Computed values

When an ordered monolayer of the sulfonic acid C10H5F17O3S (R-SO3H → RSO3* + ½ H2, R = 1H,1H,2H,2H-perfluorodecyl) on Cu(100) (clean surface) is calculated with BEEF-vdW on rev-vdW-DF2 geometries (remark: not checked against measurements; a small difference, which magnifies errors), the reaction energy per added molecule (on going from 2.25 to 2.63 per nm², negative if favourable) is -3.5 eV and the reaction energy per added molecule (on going from 2.63 to 3.16 per nm², negative if favourable) is -1.6 eV. When an ordered monolayer of the amine C8H19N (R-NH2 → RNH2*, R = octyl) on Ir(111) (clean surface) is calculated with optB88-vdW on rev-vdW-DF2 geometries (remark: not checked against measurements; a thicker slab probably binds a little more strongly; a small difference, which magnifies errors), the reaction energy per added molecule (on going from 3.93 to 4.49 per nm², negative if favourable) is -0.7 eV and the reaction energy per added molecule (on going from 4.49 to 5.24 per nm², negative if favourable) is -1.5 eV. When an ordered monolayer of the carboxylic acid C7H5F9O2 (R-COOH → RCOO* + H*, R = 1H,1H,2H,2H-perfluorohexyl, H* on a surface anion) on bare (101)-oriented anatase TiO2 substrate is calculated with BEEF-vdW on rev-vdW-DF2 geometries (remark: not checked against measurements; a small difference, which magnifies errors), the reaction energy per added molecule (on going from 2.07 to 2.58 per nm², negative if favourable) is -1.7 eV and the reaction energy per added molecule (on going from 2.58 to 3.45 per nm², negative if favourable) is -1.1 eV. We ran rev-vdW-DF2 on an ordered monolayer of the sulfonic acid C10H5F17O3S (R-SO3H → RSO3* + H*, R = 1H,1H,2H,2H-perfluorodecyl, H* on a surface anion) on bare wurtzite ZnO(10-10) (remark: not checked against measurements; a small difference, which magnifies errors) and found that its reaction energy per added molecule (on going from 1.99 to 2.39 per nm², negative if favourable) is -3.0 eV and its reaction energy per added molecule (on going from 2.39 to 2.98 per nm², negative if favourable) is -3.9 eV. We ran BEEF-vdW on rev-vdW-DF2 geometries on an ordered monolayer of the sulfonic acid C10H5F17O3S (R-SO3H → RSO3* + H*, R = 1H,1H,2H,2H-perfluorodecyl, H* on a surface anion) on bare β-Ga2O3(010) (remark: not checked against measurements; the uncoated surface has a lower, rebuilt form; a small difference, which magnifies errors) and found that its reaction energy per added molecule (on going from 1.46 to 2.91 per nm², negative if favourable) is -2.8 eV. We ran r²SCAN+rVV10 on rev-vdW-DF2 geometries on an ordered monolayer of the alcohol C10H5F17O (R-OH → RO* + H*, R = 1H,1H,2H,2H-perfluorodecyl, H* on a surface anion) on uncoated MgO(100) substrate (remark: not checked against measurements; a small difference, which magnifies errors; at one density or more, protons moved, so the layer isn't quite the equation's product) and found that its reaction energy per added molecule (on going from 2.84 to 3.25 per nm², negative if favourable) is -3.3 eV and its reaction energy per added molecule (on going from 3.25 to 3.79 per nm², negative if favourable) is -0.9 eV. We ran optB88-vdW on rev-vdW-DF2 geometries on an ordered monolayer of the phosphonic acid C11H23O3P (R-PO(OH)2 → RPO3H* + H*, R = undec-10-enyl, H* on a surface anion) on uncoated AlN(10-10) substrate (remark: not checked against measurements; a small difference, which magnifies errors; at one density or more, protons moved, so the layer isn't quite the equation's product; at one density or more, the molecules pull a cation off the surface, and may etch it) and found that its reaction energy per added molecule (on going from 3.24 to 4.32 per nm², negative if favourable) is -4.4 eV. We ran BEEF-vdW on rev-vdW-DF2 geometries on an ordered monolayer of the phosphonic acid C11H25O3P (R-PO(OH)2 → RPO3H* + H*, R = undecyl, H* on a surface anion) on bare rutile SnO2(110) (remark: not checked against measurements; sensitive to the slab's thickness; a small difference, which magnifies errors; at one density or more, a proton has passed between the heads, so the equation gives their average form; at one density or more, protons moved, so the layer isn't quite the equation's product) and found that its reaction energy per added molecule (on going from 2.33 to 3.11 per nm², negative if favourable) is -2.4 eV.